DFT results

Formula & Space group & System & Method & Lowest optical phonon at the zone centre (negative if imaginary) [cm⁻¹] \\
\hline
Ge$_2$Si$_3$C$_3$ & P3m1, trigonal & +1.5% shear strain between [11-20] and [1-100] & DFT-PBEsol & 45.68 \\
PbGe$_5$ & P6$_3$mc, hexagonal & - & DFT-PBEsol & 21.33 \\